ordered RbNaSe0.5Te0.5 (P4mm), cell parameters taken from K2Na2SeTe by RS-DDH -> calculated E_g (direct) 3.709 eV
LuInSb2O8 (Cm) by HSE -> calculated E_g (direct) 3.643 eV
LiZnAs (P4/nmm) by HSE -> calculated energy band gap 1.47 eV; vs experiment: LiZnAs (F-43m): band gap = 1.5 eV (direct)
YHfAu4 (P4/mmm) by PET-OMAD-S (machine-learned potential) -> lowest q = 0 optical phonon frequency ν_opt (minus sign if imaginary) 60.64 cm⁻¹
LiNbOsGe (F-43m) by SCAN -> ΔH_f -0.53 eV/atom
Nb4CN (I-4m2) by HSE -> near-Fermi-level density of states (DOS, window half-width ≈ 0.2 eV) 0.607 states/eV per atom
Ir2Ni (P-3m1), -2% [11-20] uniaxial strain by DFT-LDA -> net magnetic moment μ 0.00 Bohr magnetons per atom
TiW2MoS2Se6 (Pmm2) by vdW-DF-cx (remark: doubtful: it includes the strain energy of another functional's geometry) -> ΔH_mix relative to W3MoS2Se6 (Pmm2) and Ti3MoS2Se6 (Pmm2) 24.57 meV/atom
MgPdGa (P-6m2) by GGA-PBEsol -> direction-averaged ρλ 12.10 10⁻¹⁶ Ω m², product of resistivity and electron mean free path in the ab plane 10.13 10⁻¹⁶ Ω m², ρ_0λ along c 19.79 10⁻¹⁶ Ω m², Hill-averaged Poisson ratio 0.312, isotropic aggregate V_P 4.788 km/s, transverse sound velocity v_t of the polycrystalline aggregate 2.505 km/s
ordered Sn0.5Si0.5HfO4 (Cmmm), cell parameters taken from SnGe2SiO8 by HSE -> calculated energy band gap 4.17 eV
Ti4GaSn (P-6m2) by r²SCAN+SOC -> volume per atom 17.1 Å³/atom
GaAlTeS (P3m1), -1.6% biaxial strain in the (0001) plane by rev-vdW-DF2 -> volume per atom 25.9 Å³/atom
Zr2Ta3Al (Cmmm) by PET-MAD-S 1.6 (machine-learned potential) -> ΔH_f -0.05 eV/atom
NbCoNiAl (F-43m), -1% [111] uniaxial strain by HSE -> net magnetic moment μ 0.62 Bohr magnetons per atom
CaMgTe2 (P4/mmm) by GGA-PBEsol -> volume per atom 28.7 Å³/atom
CuHf3N4 (Pm-3m) by GGA-PBEsol -> Hill-averaged Poisson ratio 0.264, isotropic aggregate V_P 6.233 km/s, transverse sound velocity v_t of the polycrystalline aggregate 3.530 km/s, Debye temperature (elastic) 526.1 K
In2Al5Sb7 (I-4m2) by rMS-RPBEl -> directional harmonic mean hole mass ⟨1/m_h*⟩⁻¹ 0.167 m_e
ScNbIn (I4mm) by PBEsol+DMFT -> largest persistent d-electron local moment in the paramagnet 0.282 Bohr magnetons, largest instantaneous d-shell moment m_inst 1.839 Bohr magnetons, mass enhancement m*/m 1.176
MgAg3B (P63/mmc) by GGA-PBEsol -> volume per atom 15.3 Å³/atom
LaGa2Sb (P4/mmm) by HSE -> bulk elastic modulus 59 GPa
Cd2ScGe (P4/mmm), cell parameters taken from Mg2ScGe by MS0 -> near-Fermi-level density of states (DOS, window half-width ≈ 0.2 eV) 0.348 states/eV per atom
In2GaPAs2 (P3m1), on the lattice of In2GaPSb2 by r²SCAN -> calculated energy band gap 0.00 eV
Cs2NaAlBr6 (Fm-3m) by GGA-PBEsol -> calculated energy band gap 2.61 eV
ordered Rb0.25K0.5Na0.25Cl (P2/m) by GGA-PBEsol -> calculated energy band gap 4.82 eV